DFT results

| formula | space group | method | energy offset between the first and second valence bands [eV] |
|---|---|---|---|
| rhombohedral BiZn2ScO6 | R3 | DFT (r2SCAN) | 0.00 |
| cubic LiZnP | F-43m | DFT (r2SCAN) | 0.00 |
| orthorhombic Dy2TiO5 | - | DFT (r2SCAN) | 0.00 |
| orthorhombic AgMgVO4 | Pnma | DFT (r2SCAN) | 0.00 |
| CdSO3-II | P2_1/c | DFT (r2SCAN) | 0.00 |
| perovskite BaHfS3 | - | DFT (r2SCAN) | 0.00 |
| InSnO2F | P4mm | r2SCAN+rVV10 | 2.26 |
| orthorhombic TlNbV2O8 | Pnma | DFT (r2SCAN) | 0.00 |
| trigonal Li2TeCl6 | P-31m | r2SCAN+rVV10 | 1.09 |
| Ba2SI2 | R-3m | r2SCAN+rVV10 | 0.09 |
| orthorhombic CsYCdTe3 | Cmcm | r2SCAN+rVV10 | 0.05 |
| Zn2Te2O7 | P1 | DFT (r2SCAN) | 0.19 |
| SrAg2Se2 | R-3m | DFT (r2SCAN) | 0.00 |
| trigonal YBiO2S | P3m1 | DFT (r2SCAN) | 0.44 |
| Rb2HfBr5F | I4mm | r2SCAN+rVV10 | 0.00 |
| K3PaGe2O8 | P-3m1 | DFT (r2SCAN) | 0.00 |
| rhombohedral Na3PbIn3O8 | R-3m | DFT (r2SCAN) | 0.00 |
| trigonal RbPbSmBr6 | P-31c | r2SCAN+rVV10 | 0.00 |
| tetragonal CsAg2AsO4 | I-42m | DFT (r2SCAN) | 0.55 |
| KBaScF6 | P-31c | DFT (r2SCAN) | 0.00 |
| triclinic C20H26N4 | P-1 | r2SCAN+rVV10 | 0.15 |
| trigonal TlSrSmBr6 | P-31c | r2SCAN+rVV10 | 0.37 |
| orthorhombic BaEr2ZnO5 | Pnma | DFT (r2SCAN) | 0.00 |
| triclinic C38H34Br2P2Pd | P-1 | r2SCAN+rVV10 | 0.05 |